RPBE on rescaled rev-vdW-DF2 geometries gives Ni-terminated δ-Ni2Si(100) with Zr substituted for one first-layer Ni atom (c > a > b cell setting) (remark: the same calculation in rev-vdW-DF2 missed its lab check on pure metals) an impurity segregation energy, E(this site) − E(same site type 4.4 Å deep) of -0.56 eV.
HSE06 on r2SCAN geometries predicts that an O atom (bonded to 2 In and 2 Zn; 3.41 Å from the defect) at an O vacancy with one H 2.2 Å away (charge -1; as H on metal; the missing O was bonded to 2 In and 1 Zn; the metals nearest to the vacant site are Zn at 1.7 Å, In at 1.7 Å, In at 1.9 Å, Zn at 3.1 Å and Zn at 3.5 Å) in a-In-Zn-O (cation ratio In:Zn = 1:1) (remark: such values missed their lab check; a learned potential made the glass; it may ionize in a larger cell; metals trap two of the electrons, and in HSE06 such forms are almost never as stable as charge +1) has an oxygen-17 quadrupolar coupling C_Q of 1.39 MHz.
r²SCAN predicts that an O atom (bonded to 3 In and 1 Ga; 3.49 Å from the defect) at interstitial H (charge -1; as H on metal; nearest metals In at 1.8 Å, In at 1.8 Å, Ga at 3.0 Å, Ga at 3.1 Å and In at 3.3 Å) in amorphous In-Ga oxide (In:Ga = 2:1) (remark: such values missed their lab check; a learned potential made the glass; usually not the lowest form at this charge) has an oxygen-17 quadrupolar coupling C_Q of 2.37 MHz and a quadrupolar asymmetry of 0.46.
r2SCAN+rVV10 gives a tetragonal PbTiO3(001) thin film (space group P4mm) with gold (001) top and bottom electrodes shorted together (17-cation-plane film, TiO2-ended, fcc Au epitaxially strained to the film, abrupt interfaces, one polar domain, plane numbering starting at the tail of the polarization) (remark: not checked against measurements; the electrode is strained by up to 5.7%) a Fermi-level density of states of cation layer 1 of 0.012 per eV per cation, a Fermi-level density of states of cation layer 2 of 0.0036 per eV per cation, a Fermi-level density of states of cation layer 3 of 0.00057 per eV per cation, a Fermi-level density of states of cation layer 4 of 0.00019 per eV per cation, a Fermi-level density of states of cation layer 5 of 3.4e-05 per eV per cation and a Fermi-level density of states of cation layer 6 of 1.4e-05 per eV per cation.